DFT results

With harmonic transition-state theory on r2SCAN+rVV10//rev-vdW-DF2, we obtain for the surface reaction SiHN(C(CH3)(NCH3))(CH3)(ads) → Me-amd(ads) + SiH(ads) on Ni(111) (Me-amd: N,N'-dimethylacetamidinate) (remark: the same calculation in rev-vdW-DF2 missed its lab check on barriers) a log10(k1/s⁻¹), forward step, T = 200 °C of 10.4, a log10(k1/s⁻¹), forward step, T = 300 °C of 10.9, a log10(k1/s⁻¹), forward step, T = 400 °C of 11.2 and a base-10 logarithm of the per-site reverse rate constant in s⁻¹ at 300 °C and unit coverages of 9.4.
With PBE0-D3(BJ)//ωB97X-D3(BJ), we obtain for the loss of SiH3 from SnH(SiH3) to give SnH in the gas phase (remark: not checked against measurements) a 0 K bond dissociation energy of 2.16 eV.
Calculations on an O vacancy in amorphous In-Ga-Zn oxide (In:Ga:Zn = 1:1:2) (162-atom sample no. 8) with r2SCAN + transition-state theory (remark: a learned potential made the glass; not checked against measurements; corrected for the glass's own relaxation) yield an activation energy of the defect diffusion coefficient, charge +2, 100–400 °C of 0.96 eV and a log10 of the diffusion pre-exponential factor D0 in cm²/s, charge state +2, 100 to 400 °C of -2.1.
With r²SCAN, we obtain for polar orthorhombic (Pca21) Hf0.5Zr0.5O2 with Y on 6.25% of the cation sites and Ta on 6.25% of the cation sites ((001) film at +2% biaxial strain, one quasi-random Hf14Zr14Y2Ta2O64 cell, single domain, axis 1 the long one and 3 along the polarization as counted from fluorite) (remark: not checked against measurements) a C44 of 81 GPa, a C55 of 52 GPa and a C66 of 93 GPa.
Calculations on the gas-phase reaction Ti(C5Me5)(OiPr)3 → Ti(C5Me5)(OH)(OiPr)2 + propene with PBE0-D3(BJ) (remark: not checked against measurements) yield an enthalpy of reaction at 298 K of 83.8 kJ mol⁻¹ and a ΔS_rxn at 298 K and 1 bar of 185 J/(mol K).
With r²SCAN, we obtain for an O atom (bonded to 2 In and 1 Zn; 2.84 Å from the defect) at an O vacancy holding one H (charge +1; as H on metal; the missing O was bonded to 1 In, 1 Ga and 2 Zn; nearest metals Ga at 1.9 Å, Zn at 2.0 Å, In at 2.3 Å, Zn at 2.6 Å and Ga at 3.5 Å) in InGaZnO4 in a low-density amorphous state at 5.53 g/cm³ (remark: such values missed their lab check; a learned potential made the glass) a nuclear quadrupole coupling constant C_Q of ¹⁷O of 5.34 MHz and an asymmetry ηQ of the quadrupole coupling tensor of 0.76.
Calculations on the gas-phase dissociative ionization e⁻ + Si(allyl)F3 → SiF3 + allyl⁺ + 2 e⁻ with ωB97M-V//ωB97X-D3(BJ) (remark: not checked against measurements) yield a thermochemical reaction threshold ΔE(0 K) of 11.68 eV.
With HSE06 on r2SCAN+rVV10 geometries, we obtain for polar orthorhombic (Pca21) HfO2 with Al on 6.25% of the cation sites and compensating vacancies on 1.56% of the O sites ((111) film at +2% biaxial strain, one quasi-random Hf30Al2O63 cell) (remark: not checked against measurements) a calculated band-gap energy (counting any defect levels) of 5.38 eV.
With r2SCAN+rVV10, we obtain for Nb_W–V_S complex in free-standing monolayer 2H-WS2 (remark: a lower bound, as the guest's own compounds aren't counted; not checked against measurements) an E^f(q = 0) at the W-rich limit, Nb chemical potential set by bulk bcc Nb of 1.09 eV and an E^f(q = 0) at the S-rich limit, Nb chemical potential set by bulk bcc Nb of -0.18 eV.
Calculations on a freestanding ZrO2 membrane with (111) faces and 3 cation layers, derived from the monoclinic P21/c polymorph (bare) with one-shot HSE06 on r2SCAN+rVV10 orbitals and geometries (remark: not checked against measurements; the k-mesh can miss a band edge) yield an electron affinity E_vac − EC (bulk EC, avg. of both faces) of 2.64 eV.
Calculations on a neutral Mn atom interacting with a neutral Pd atom in vacuum (lowest electronic state found, classical scattering by the repulsive part of the potential, by centre-of-mass energy) with scalar-relativistic LDA (remark: not checked against measurements) yield a σm at 100 eV of 3.78 Å², a σm at 300 eV of 2.42 Å², a σm at 1000 eV of 1.37 Å² and a σm at 3000 eV of 0.733 Å².
Calculations on an isolated pair of neutral Na and Os atoms (lowest electronic state found, positive if the Os end is positive) with scalar-relativistic r2SCAN yield a dipole moment μ at an interatomic distance of 0.25 Å of 2.38 D, a dipole moment μ at an interatomic distance of 0.3 Å of 0.76 D, a dipole moment μ at an interatomic distance of 0.35 Å of 0.42 D, a dipole moment μ at an interatomic distance of 0.4 Å of -0.27 D, a dipole moment μ at an interatomic distance of 0.45 Å of -1.72 D and a dipole moment μ at an interatomic distance of 0.5 Å of -1.39 D.
With RPBE at r2SCAN's lattice, we obtain for the (v_O–Si_Hf) defect complex in hafnium silicate (HfSiO4) in I41/amd (charge +2, Cs symmetry, local vibrational mode: the 2nd highest of 5, mostly of atoms other than the defect's Si, in a phonon gap) (remark: its lab check passed, but had no case like this) a harmonic mode frequency ω at a supercell size of 96 sites of 830 1/cm.
Calculations on the gas-phase dissociative ionization e⁻ + Et2S2 → CH3CHSSCH2CH3⁺ + H + 2 e⁻ (parent molecule: diethyl disulfide) with B2GP-PLYP-D3(BJ)//ωB97X-D3(BJ) (remark: not checked against measurements) yield a thermochemical reaction threshold ΔE(0 K) of 10.30 eV.
Calculations on trivalent Ge center back-bonded to two Ge atoms and one O atom near the Ge(001)/SiO2 interface (0.6 Å into the Ge from interface 1, total charge 0, reaction: Ge• + H2O → Ge-OH + H) with LC-ωPBE + transition-state theory with a kT/h prefactor (remark: one path at one site in one model; the bonds that change differ from those named; the released atom ends up bonded, not free; an end point may not be fully relaxed; not checked against measurements) yield a log10(k_rev/s⁻¹) with zero-point energy correction at 125 °C of 6.1 and a log10(k_rev/s⁻¹) with zero-point energy correction at 400 °C of 9.1.
Calculations on the O atom (of those within 4 Å) whose 1s level changes most at interstitial H (charge -1) in amorphous indium gallium zinc oxide with an atomic ratio of In:Ga:Zn = 1:3:2 with HSE06 ΔSCF on r2SCAN geometries (remark: not checked against measurements; a learned potential made the glass; without the cell's charged background, about 0.2 eV higher per unit of positive charge; some sites aren't minima in HSE06; some sites include a lasting rearrangement of the glass; most sites probably have a lower form) yield an O 1s XPS binding-energy shift from the element's mean in the defect-free film (20-site average) of -0.25 eV, a ΔBE(O 1s) relative to the O mean in the defect-free film (min of 20 sites) of -1.14 eV, a ΔBE(O 1s) relative to the O mean in the defect-free film (max of 20 sites) of 0.33 eV, an average O 1s BE shift for the 7 sites with 2 Ga and 1 Zn nearest neighbors (vs. the O mean in the defect-free film) of -0.03 eV, an O 1s BE shift vs. the defect-free film's O mean (average of the 4 sites with 1 In, 1 Ga, and 1 Zn nearest neighbors) of -0.60 eV and an O 1s BE shift vs. the defect-free film's O mean (average of the 3 sites with 1 In, 1 Ga, and 2 Zn nearest neighbors) of -0.43 eV.
Calculations on the (F_O–C_O) defect complex in baddeleyite-type hafnium oxide (charge +2, at a 3-fold site of O, C1 symmetry, local vibrational mode: the only one, mainly a stretch of O-C) with PBEsol at r2SCAN's lattice (remark: its lab check passed, but had no case like this) yield a harm. freq. of 935 1/cm.
Calculations on bis(tert-butylimido)bis(dimethylamido)molybdenum adsorbed on a full inhibitor layer of butanal (bound by butanal → C4H7O* + ½ H2; 5.9 per nm²) on clean Mo(110) surface (1.54 nm² cell) with transition-state theory on optB88-vdW//r2SCAN+rVV10 (remark: not checked against measurements; with estimated vibrations) yield a log10(k_des/s⁻¹) for molecular desorption at 150 °C of 9.9, a log10(k_des/s⁻¹) for molecular desorption at 250 °C of 11.8 and a log10(k_des/s⁻¹) for molecular desorption at 350 °C of 13.0.
Calculations on SiH2/a-Al2O3 with 7.2 surface OH groups per nm² (coverage 0.90 per nm², intact) with r2SCAN+rVV10 (remark: one small patch, and a learned potential made the glass; the surface is metastable, as it has a lower form; at best metastable, as a reacted form is lower in r2SCAN+rVV10; a bond of the surface opens) yield a d_min(Si_ads-O_surf) of 1.86 Å and a maximum adsorption-induced Si–H bond length change of -0.009 Å.
With transition-state theory with Eckart tunneling on r2SCAN-D4//ωB97X-D3(BJ), we obtain for the gas-phase abstraction Ru(EtCp)(dmpd) + H → Ru(cyclo[C(CHCH3)CHCHCHCH])(dmpd) + H2 (dmpd: 2,4-dimethylpentadienyl) (remark: not checked against measurements) a log10 rate constant (cm3 molecule-1 s-1, 100 °C, high-P limit) of -10.4, a log10 rate constant (cm3 molecule-1 s-1, 200 °C, high-P limit) of -10.4, a log10 rate constant (cm3 molecule-1 s-1, 300 °C, high-P limit) of -10.5 and a log10 rate constant (cm3 molecule-1 s-1, 400 °C, high-P limit) of -10.5.
With r2SCAN+rVV10//rev-vdW-DF2, we obtain for the reaction Nb(CH3)* + H* → Nb* + CH4* on Si-terminated NbSi2(10-12) (remark: this method puts whole depositions too far uphill; the surface itself rearranges) a ΔE_rxn (species adsorbed separately) of 0.22 eV.
Calculations on a perovskite cell of 4 SrTiO3 units with co-substitution of 1 Sr by La and 1 Ti by Al (lowest arrangement found, (111) film at -2% biaxial strain, space group P1, pseudocubic axes a ≤ b ≤ c, single domain at 0 K and fixed strain) with PBEsol (remark: the same calculation in r2SCAN+rVV10 missed its lab check; for one orientation of the dopants; the cell is polar, so this may be a frozen ferroelectric's response; r2SCAN+rVV10 missed a lab check of how strain shifts anatase's soft mode; omits the quantum motion that keeps real SrTiO3 non-polar) yield a P_ind normal to the film (E = 1 MV/cm, softer sense) of 7.11 μC cm⁻² and an electrostatic energy density stored at 1 MV/cm in the dielectrically softer direction along the film normal of 3.50 J/cm³.
Calculations on the reaction NH2* + benzaldehyde → N=C7H6* + H2O on a-Si3N4 surface bearing 4.3 NH2 groups and 4.3 NH groups per nm² (1.16 nm² cell) with optB88-vdW//r2SCAN+rVV10 (remark: not checked against measurements; its edge-sharing tetrahedra may be unusually reactive; one patch of a glass that a learned potential made; the slab has a lower form) yield a reaction energy with the products still adsorbed, referenced to the separated reactants of -0.84 eV, an overall energy change of reaction from isolated reactants to isolated products of -0.20 eV and a desorption energy of the gaseous by-product of 0.64 eV.
Calculations on the Sn_As defect in arsenic triselenide (As2Se3) in C2/m (on the 4i site with 6 Se neighbours at a mean 2.68 Å, in the growth that favours it most, with chemical potentials relative to the elements of -0.92 eV for Sn and 0 eV for As) with r2SCAN+rVV10 with HSE06 band edges (remark: not checked against measurements) yield a charge-state +1 formation energy (EF at the VB maximum) of -0.26 eV, a charge-state 0 formation energy (EF at the VB maximum) of 0.70 eV and a midgap formation energy of 0.27 eV.
Calculations on the band of the Si-O stretch of OH bonded to Si (mixed with the bend of CH bonded to two C and Hf; motion of the slab's own bonds; the lower in wavenumber of 2 such; 2 modes per cell) at the reacting site after the step O-H* + HfCp(NMe2)3 → O-Hf(C5H5)(NMe2)2* + HNMe2 on alpha-cristobalite SiO2 (101) surface carrying 4.9 × 10¹⁴ single silanols/cm² (1.6 nm² cell) with r2SCAN+rVV10 (remark: not checked against measurements; the product may have lower forms) yield a surface-normal component of the infrared intensity per cell of 51 km/mol.
Calculations on the etch step SF6(g) → 3 F (each on 1 Si) + SF3 (on 1 Si) (SF6 breaking its S-F bond) on bare Si(100), with buckled dimers (p(2×2)) (1.18 nm² cell) with rev-vdW-DF2//r2SCAN+rVV10 (remark: not checked against measurements) yield an E_ads before reaction (negative = bound) of -0.23 eV and a ΔE_rxn (separated reactants → product) of -8.40 eV.
With transition-state theory on r2SCAN+rVV10, we obtain for the reaction O-[C3H9Si]* + Hf(NMe2)4 → O-Hf(NMe2)3* + [C3H9Si]NMe2 (Hf(NMe2)4 = tetrakis(dimethylamido)hafnium) at a full inhibitor layer of (dimethylamino)trimethylsilane (bound by SiMe3(NMe2) + H* → SiC3H9* + C2H7N; 2.5 per nm²), less one molecule per cell, on disordered RuO2 adlayer on Ru(0001) with surface OH coverage of 3.8 per nm² (model of native RuOx on Ru) (1.57 nm² cell, gas at 10 Pa) (remark: not checked against measurements; from a constrained structure, not a true saddle; one patch of a glass that a learned potential made; other bonds change too; the top may be a constrained point on the way into the layer; with estimated vibrations) a log10 of the frequency factor for reaction of the adsorbed molecule in s⁻¹ at 250 °C of 10.0 and a log k (base 10, k in s⁻¹) for the surface reaction from the adsorbed state at 250 °C of -14.3.
With harmonic transition-state theory on rev-vdW-DF2, we obtain for the reaction Al(iPr-amd)I* → Al(iPr-amd)* + I* on Al/Co-terminated CoAl(110) (iPr-amd: N,N'-diisopropylacetamidinate) (remark: this method missed its lab check on barriers; a bond is so stretched that an adsorbate may be little more than its pieces) a log10(k1/s⁻¹), forward step, T = 200 °C of 8.3, a log10(k1/s⁻¹), forward step, T = 300 °C of 9.0 and a log10(k1/s⁻¹), forward step, T = 400 °C of 9.6.
Calculations on Ti(CH3)2Cl2 adsorbed on Al-terminated γ-TiAl(110) with r2SCAN+rVV10//rev-vdW-DF2 (remark: the same calculation in rev-vdW-DF2 missed its lab check; the slab's lower magnetic state isn't used) yield a ΔEf [Ti(s), CH4(g), HCl(g), H2(g) reference] of -3.58 eV.
Calculations on the recoil ejection of GeH from the surface of H-covered Si0.5Ge0.5(100)(2×1) (two H per dimer, one on each atom) (kick along the outward normal to the group GeH as a whole, which has 1 Ge-Ge and 2 Ge-Si bonds to the surface and whose Ge lies 1.46 Å below the highest atom, 1.22 nm² cell at 0 K) with HSE06 on r2SCAN geometries (remark: not checked against measurements) yield an energy required to fully detach neutral GeH without re-optimisation of either fragment of 6.33 eV.
With rev-vdW-DF2, we obtain for Ga single atom + V_S(top) + V_S(bottom), same column, in free-standing 1H-TaS2 monolayer (where it lands) (remark: the same calculation in r2SCAN+rVV10 missed its lab check) a normal distance to the central plane of the 2D layer of 2.24 Å.
Calculations on the etch reaction MgF2(s) + HNMe2(g) → MgF(NMe2)(g) + HF(g) of bulk MgF2 in P42/mnm with ωB97M-V//r2SCAN+rVV10 (remark: only r2SCAN+rVV10 has a lab check's verdict) yield an overall ΔE per removed atom of 5.61 eV.